Calculated properties

According to DFT-LDA, wurtzite BeO alloyed with Zn at 25% of the cation sites (fully relaxed Be36Zn12O48 supercell, one special quasi-random structure) (remark: not checked against measurements) has a longitudinal sound velocity v_33^D of 9.72 km/s.
According to ωB97M-V//ωB97X-D3(BJ), the ligand redistribution Ti(CH3)Cl3(g) + BCl3(g) → TiCl4(g) + BCl2CH3(g) (remark: not checked against measurements) has an enthalpy barrier at 298 K with respect to the free reactants on the singlet potential energy surface of 76.2 kJ/mol.
According to rev-vdW-DF2, the band of the bend of OH bonded to Si (the higher in wavenumber of 2 such; 2 modes per cell) at the reacting site after the step O-SiMe3* + Sn(NMe2)4 → O-Sn(NMe2)3* + SiMe3(NMe2) (earlier: SiMe3(NMe2) binds at O-H and loses NMe2 as HNMe2) on α-cristobalite SiO2(101) surface with 4.9 single silanol groups per nm² (1.6 nm² per periodic cell) (remark: such values missed their lab check in r2SCAN+rVV10; the product may have lower forms) has an intensity-weighted mean harmonic frequency of 1023 cm^-1.
According to RPBE//r²SCAN+rVV10, the reaction Ti(NMe2)4 → Ti(NMe2)3* + NMe2* (dissociative adsorption) on Pd(111) surface, no adsorbates or surface termination groups (in-plane supercell area 1.05 nm²) (remark: not checked against measurements; its electronic state is in doubt) has a pre-reaction adsorption energy, negative when bound of 0.95 eV, an energy of the product relative to the separated reactants of 1.72 eV and an energy of the product at the best site found, relative to the separated reactants of 1.18 eV.